Compound & Case & Method & Remark & Result \\
\hline
the gas-phase reaction Sc(triaz)3 → Sc(triaz)2 + triaz & triaz: 1,3-diisopropyltriazenido & ωB97M-V//PBE0-D3(BJ) & not checked against measurements; the functionals disagree widely & bond dissociation enthalpy, ΔH_298 475.1 kJ/mol; ΔG$_{r}$ at 298 K and 1 bar 392 kJ/mol; ΔG$_{r}$ at 500 K and 1 bar 333 kJ/mol; ΔG$_{r}$ at 700 K and 1 bar 275 kJ/mol \\
gas-phase reaction MoCl5(SMe2) → MoCl5 + Me2S & - & PBE0-D3(BJ) & this method missed its lab check & bond dissociation enthalpy, ΔH_298 86.7 kJ/mol; reaction entropy change at 298 K, 1 bar 164 J/(mol K) \\
the gas-phase reaction HfCl(OH)3 → Hf(OH)3 + Cl & - & ωB97M(2)//PBE0-D3(BJ) & not checked against measurements & bond dissociation enthalpy, ΔH_298 512.6 kJ/mol \\
gas-phase reaction GaH3(py) → GaH3 + pyridine & py: pyridine & ωB97M-V//PBE0-D3(BJ) & this method missed its lab check & bond dissociation enthalpy, ΔH_298 91.3 kJ/mol; ΔG$_{r}$ at 298 K and 1 bar 52 kJ/mol; ΔG$_{r}$ at 500 K and 1 bar 24 kJ/mol; ΔG$_{r}$ at 700 K and 1 bar -3 kJ/mol \\
gas-phase reaction TiCp(OiPr)3 → TiCp(OiPr)2 + OiPr & - & ωB97M(2)//PBE0-D3(BJ) & not checked against measurements & bond dissociation enthalpy, ΔH_298 371.6 kJ/mol \\
the gas-phase reaction InMe2(NSi2H6) → InMe2 + NSi2H6 & NSi2H6: disilylamido & PBE0-D3(BJ) & not checked against measurements & bond dissociation enthalpy, ΔH_298 347.4 kJ/mol; reaction entropy change at 298 K, 1 bar 194 J/(mol K) \\
gas-phase reaction InCl2(Me-amd) → InCl2 + Me-amd & Me-amd: N,N'-dimethylacetamidinato & ωB97M-V//PBE0-D3(BJ) & not checked against measurements & bond dissociation enthalpy, ΔH_298 341.6 kJ/mol; ΔG$_{r}$ at 298 K and 1 bar 288 kJ/mol; ΔG$_{r}$ at 500 K and 1 bar 249 kJ/mol; ΔG$_{r}$ at 700 K and 1 bar 209 kJ/mol \\
gas-phase reaction SiCl3(NHtBu) → SiCl3 + NHtBu & - & PBE0-D3(BJ) & not checked against measurements & bond dissociation enthalpy, ΔH_298 416.2 kJ/mol; reaction entropy change at 298 K, 1 bar 194 J/(mol K) \\